1. VRuRhZn (#216): r2SCAN+SOC density of states within about 0.2 eV of the Fermi level 0.213 states/eV per atom, mean Fermi velocity 2.515 10⁵ m/s
2. tetragonal BiOCl (P4/nmm), neutral Cl vacancy, 24-atom cell: rev-vdW-DF2 (remark: doubtful: the moment doesn't fit the electron count, so bands are partly filled on this k-mesh) net spin moment of the cell 0.835 μB, largest spin moment on one atom 0.048 μB
3. Sr2CaPt7Al2 (#166): r2SCAN density of states within about 0.4 eV of the Fermi level 0.378 states/eV per atom
4. InGa2Al2B3P8 (#3): LDA calculated band gap 0.60 eV
5. SrPb2Te3 (#164), (10-10) surface, 11.9-Å-thick slab: HSE06 surface energy 0.45 J/m²
6. CaAuCuGe2 (#119), neutral Cu monovacancy, supercell of 25 atoms: PBEsol density of states within about 0.4 eV of the Fermi level 0.360 states/eV per atom
7. MnRh2TeO8 (#10), neutral Mn antisite on the Rh site, 24-atom supercell, elemental reference states: HSE06 (remark: doubtful: it includes the strain energy of another functional's geometry) defect formation energy -2.39 eV
8. Ba8Zn3HgAs2P6 (#1): r2SCAN (remark: doubtful: it includes the strain energy of another functional's geometry) energy of formation -1.06 eV per atom
9. Ta4InC2P (P-6m2), Nb substituting for Ta (site 1 of 2), 1 in 16: LDA (remark: doubtful: it includes the strain energy of another functional's geometry) substitution energy -0.11 eV
10. scheelite-type strontium molybdate (#88), Sn atom occupying a Mo lattice site, on 1 of 4 sublattice sites: HSE06 calculated widest gap near the Fermi level 2.340 eV, calculated gap between filled and empty levels 2.131 eV, net spin moment of the cell 2 μB, largest spin moment on one atom 0.729 μB
11. Hf4SbAsP2 (#187), (11-20) surface, 3.7-Å-thick slab: HSE06 work function 4.57 eV
12. Ba4Ag2O (#11), neutral Ba monovacancy (14-fold site), supercell of 28 atoms: r2SCAN+SOC density of states within about 0.4 eV of the Fermi level 0.697 states/eV per atom
13. indium(III) phosphide (InP), slab cut parallel to the (100) plane, thickness ≈ 14 Å, N substituted for the outermost P: PBEsol calculated smallest direct gap 0.255 eV
14. CoPtNi2Al2 (#99): PBEsol energy of formation -0.44 eV per atom
15. Cr2Se2ClI (#25): rVV10 shear modulus (Hill average) 21.71 GPa, Young's modulus (Hill average) 53.21 GPa, largest spin moment on one atom 2.917 μB, Poisson's ratio (Hill average) 0.226
16. ZrTiN (#59): HISS density of states within about 0.4 eV of the Fermi level 0.488 states/eV per atom, shear modulus (Hill average) 102.9 GPa, Young's modulus (Hill average) 258.3 GPa, Poisson's ratio (Hill average) 0.255